First-principles data

formula; symmetry; system; method; remark; result
amorphous InGaZnO4 of low density (4.75 g/cm³); -; "O atom (bonded to 2 In and 2 Zn; 2.86 Å from the defect) at an O vacancy holding two H (charge +2; as one H on metal and a hydroxyl; the missing O was bonded to 1 In and 3 Zn; nearest metals Zn at 1.9 Å, In at 1.9 Å, Zn at 2.0 Å, Zn at 3.1 Å and Zn at 3.2 Å)"; r²SCAN; "not checked against measurements; a learned potential made the glass; without the cell's charged background, about 0.2 eV higher per unit of positive charge; with the core hole its sign may differ"; "initial-state ΔBE(O 1s) vs. the O mean in the defect-free film -0.01 eV; initial-state contribution to the O 1s binding energy shift, referenced to the same atom with no defect present 0.14 eV"
Pt2Ga; Pmma; r2SCAN structure, axes b < c < a; LAK + Boltzmann transport with a constant mean free path; the same calculation in r2SCAN missed its lab check; "low-field Hall coefficient R0 for H ∥ a at T = 295 K -11.6 ×10⁻¹⁰ m³/C; ordinary low-field Hall coefficient RH for B ∥ b at 295 K (negative for electrons) -27.3 ×10⁻¹⁰ m³/C; low-field ordinary RH (295 K, H ∥ c) 8.88 ×10⁻¹⁰ m³/C; ordinary RH at 295 K (low-field limit, directional average, negative if electron-like) -10.0 ×10⁻¹⁰ m³/C"